According to DFT (r2SCAN), Na substituting for Hf (NaHf) in Al₂TiHf [No. 123] (on 1 of 8 sublattice sites) has a DOS within ~0.4 eV of EF of 0.732 states/eV per atom.
According to hybrid DFT (HSE06), SnPt₃La₂Si₄ [No. 21] has a DOS within ~0.4 eV of EF of 0.230 states/eV per atom.
According to r2SCAN+D3(BJ), W2VSnS8 [Imm2] has a DOS within ~0.4 eV of EF of 0.206 states/eV per atom, a spin polarisation of the electronic states near the Fermi level of 34.47 % and a maximum local spin moment of 1.239 μB.
At the DFT (r2SCAN) level, Fe6Co3PtNi2 [Imm2] shows a DOS within ~0.4 eV of EF of 0.791 states/eV per atom, a spin polarisation of the electronic states near the Fermi level of -66.50 % and a maximum local spin moment of 2.925 μB.
At the rVV10 level, a neutral vacant Pt site (VPt) (site 3 of 4) in Pt₄Ti₃ZrSi₄ [No. 6] (supercell of 24 atoms) shows a DOS within ~0.4 eV of EF of 0.506 states/eV per atom.
At the hybrid DFT (HSE06) level, Cu substituting for Fe (CuFe) (13-fold site) in diiron silicide [No. 189] (on 1 of 18 sublattice sites) shows a DOS within ~0.4 eV of EF of 0.310 states/eV per atom, a spin polarisation of the electronic states near the Fermi level of -15.06 %, a total spin moment per cell of 41.01 μB and a maximum local spin moment of 2.896 μB.
At the SG4 level, a neutral Al-on-La antisite (AlLa) in Al₃Zn₄CuLa₂ [No. 115] (supercell of 30 atoms) shows a DOS within ~0.4 eV of EF of 0.442 states/eV per atom.
According to rVV10, MoNb₂Se₂Te₄ [No. 156] has a DOS within ~0.4 eV of EF of 0.659 states/eV per atom.
At the r2SCAN+SOC level, W substituting for V in VCuAl [P4/nmm] (1 in 8) shows a DOS within ~0.4 eV of EF of 0.489 states/eV per atom.
According to hybrid DFT (HSE06), Ti3Si5Ge [C2] has a DOS within ~0.4 eV of EF of 0.315 states/eV per atom and a TiSi₂–TiGe₂ mixing energy (P6222 endmembers as reference) of 11.15 meV atom⁻¹.
According to DFT (PBEsol), Te substituting for P in rock-salt InP [Fm-3m] (1 in 27) (remark: doubtful) has a DOS within ~0.4 eV of EF of 0.401 states/eV per atom.
At the DFT (r2SCAN) level, Cu₇Co [No. 139] shows a DOS within ~0.4 eV of EF of 0.348 states/eV per atom and a maximum local spin moment of 1.881 μB.
According to hybrid DFT (HSE06), a neutral Ni-on-As antisite (NiAs) in Ni₄SrSbAs₂ [No. 123] (supercell of 32 atoms) has a DOS within ~0.4 eV of EF of 0.530 states/eV per atom.
At the BLYP level, Pb substituting for Mg (PbMg) in CuIrMg₄ [No. 97] (on 1 of 32 sublattice sites) shows a DOS within ~0.4 eV of EF of 0.301 states/eV per atom.
According to MVS, a neutral Al-on-Ag antisite (AlAg) (next to 6 Ag, 1 Al and 7 Mg) in AlAg₆Mg₅ [No. 12] (supercell of 24 atoms) has a DOS within ~0.4 eV of EF of 0.249 states/eV per atom.
According to MS1, NbW3Se6Te2 [Pm] has a DOS within ~0.4 eV of EF of 0.303 states/eV per atom.
At the DFT (r2SCAN) level, a neutral vacant In site (VIn) in In₂ZnY [No. 123] (supercell of 32 atoms) shows a DOS within ~0.4 eV of EF of 0.419 states/eV per atom.
At the DFT (r2SCAN) level, Na substituting for Ge (Na_{Ge}) in A15 V₃Ge [No. 223] (on 1 of 8 sublattice sites) shows a DOS within ~0.4 eV of EF of 1.134 states/eV per atom.
According to EV93, fluorite-type Sn₂Pt has a DOS within ~0.4 eV of EF of 0.325 states/eV per atom.
At the hybrid DFT (HSE06) level, Bi substituting for Ge (BiGe) (site 3 of 6) in Ge₆Si₃C [No. 8] (on 1 of 18 sublattice sites) shows a DOS within ~0.4 eV of EF of 0.153 states/eV per atom.
At the vdW-DF3-opt2 level, InNiRhMg [No. 216] shows a DOS within ~0.4 eV of EF of 0.449 states/eV per atom.
At the r2SCAN+rVV10 level, Zr substituting for Cr (ZrCr) in cubic Laves phase Cr₂Ta (on 1 of 16 sublattice sites) shows a DOS within ~0.4 eV of EF of 0.840 states/eV per atom.
According to DFT (r2SCAN), Co₈B₃C [No. 12] has a DOS within ~0.4 eV of EF of 0.949 states/eV per atom.
According to r2SCAN+SOC, a neutral vacant Ti site (VTi) (site 1 of 2) in AlGaCu₂Co₂Ti₂ [No. 115] (supercell of 32 atoms) has a DOS within ~0.4 eV of EF of 0.715 states/eV per atom.